* cubic Ra₂MgMoO₆ (Fm3̄m, cubic): DFT-HSE06 computed widest gap near the Fermi level 3.478 eV, computed gap between filled and empty levels 3.478 eV
* monoclinic BaSrGeSe₄ (P2₁/m, monoclinic), Te-on-Se substitution (site 2 of 3), on 1 of 16 sublattice sites: r²SCAN-L computed widest gap near the Fermi level 1.779 eV, computed gap between filled and empty levels 1.779 eV